trigonal ZrCu₂P₂(0001) slab (space group P3̄m1), d_slab = 18.3 Å
functional: DFT (LDA)
remark: doubtful: it includes the strain energy of another functional's geometry
surface energy per unit area: 0.87 J/m^2

trigonal AlGa₃As₄(112̄0) slab (space group P3m1), d_slab = 8.0 Å
functional: HSE06@PBE
CBM depth below vacuum: 3.54 eV

monoclinic Co₄ZrCaSi₄(010) slab (space group C2/m), d_slab = 5.7 Å
functional: DFT-PBEsol
surface energy per unit area: 2.39 J/m^2

CaPbF4 (space group P21/m)
functional: DFT-PBEsol
remark: doubtful
cell parameter a: 6.201 Å
b-axis length: 3.759 Å

tetragonal BiKS₂(110) slab (space group P4/mmm), d_slab = 17.8 Å
functional: DFT-PBE
valence band maximum below the vacuum level: 4.32 eV

Ge2Si (space group P3m1), under +4.5% of biaxial strain in the (0001) plane ({111} on the underlying cubic axes)
functional: DFT-PBEsol
cell parameter a: 4.138 Å
c: 9.515 Å

tetragonal YLaB₄C₄ (space group P4/m)
functional: DFT-PBEsol
longitudinal sound velocity vl (polycrystalline): 8.279 km/s
vt (polycrystal): 4.956 km/s
Debye temperature from elastic wave velocities: 741.2 K

orthorhombic NiTiGe (space group Pnma), neutral H in an interstitial position (Hᵢ), simulation box of 24 atoms
functional: DFT-PBEsol
largest host-atom relaxation distance: 0.088 Å

triclinic CdZnBe₁₀O₁₂ (space group P1)
functional: PBE+D3(BJ)
E_f: -2.40 eV/atom

ThCr2Si2-type BaRh2As2 (space group I4/mmm)
functional: DFT-PBEsol
volume: 20.9 Å3/atom

Cs2Se (space group Pnma), (001) surface, 5.3 Å film
functional: DFT-r2SCAN
computed minimum direct band gap: 1.671 eV

rock-salt RbCl (space group Fm-3m), neutral Cl interstitial, 32-atom cell, Rb-rich
functional: PET-OMat-S (machine-learned potential)
formation energy E_f: 4.12 eV

half-Heusler TiPtGe (space group F-43m), neutral Pt vacancy, 24-atom cell, from the pure elements
functional: PET-OMat-S+D3(BJ) (machine-learned potential)
formation energy E_f: 3.22 eV

HfTiGa4 (space group I-4m2), Hg substituting for Ga (next to 6 Ga, 2 Hf and 4 Ti), 1 in 16
functional: DFT-PBEsol
density of states within about 0.4 eV of the Fermi energy: 0.370 states/eV per atom

monoclinic AlScIn₂N₄(010) slab (space group Cm), d_slab = 5.2 Å
functional: HSEsol
computed band gap: 1.68 eV

rhombohedral VZrC₂(112̄0) slab (space group R3̄m), d_slab = 9.3 Å
functional: MACE-MPA-0 (machine-learned potential)
surface energy per unit area: 2.49 J/m^2

trigonal HfSSe (space group P3m1), nanosheet, number of layers: 4
functional: PBE+D3(BJ)
CBM depth below vacuum: 5.09 eV

orthorhombic SnGeN₂(010) slab (space group Ima2), d_slab = 3.8 Å
functional: HSE06@PBE
CBM depth below vacuum: 3.73 eV

GaAlTe2 (space group P3m1)
functional: HSE06@PBE
computed minimum direct band gap: 1.630 eV

orthorhombic SnTiSrBaO₆ (space group Pmm2)
functional: r2SCAN0
remark: doubtful: it includes the strain energy of another functional's geometry
mixing energy relative to Ba₂TiSnO₆ and Sr₂TiSnO₆ in the P4mm structure: 3.846 meV atom⁻¹

cubic Hf₄CN₃ (space group Pm3̄m)
functional: DFT-PBE
density of states within about 0.4 eV of the Fermi energy: 0.260 states/eV per atom
mixing energy relative to HfN and HfC in the Fm3̄m structure: -47.57 meV atom⁻¹

monoclinic ZrHfS₃Te (space group Cm), nanosheet, number of layers: 2
functional: PBE+D3(BJ)
remark: doubtful
density of states within about 0.2 eV of the Fermi energy: 0.111 states/eV per atom

rutile VO2 (space group P42/mnm), (001) surface, 5.6 Å film
functional: DFT-PBEsol
electron work function: 4.80 eV
experiment: VO2 (P21/c): work function = 4.81 eV

monoclinic Bi₂Sb₄Se₂Te₇ (space group Cm), nanosheet, number of layers: 2
functional: PBE+D3
remark: doubtful
CBM depth below vacuum: 4.47 eV